monoclinic Th₄Ni₂C₅ (P2/m, #10)
functional: derived from the RPA on the volume (on r2SCAN's orbitals)
thorium mass per unit volume (RPA): 8.66 g/cm3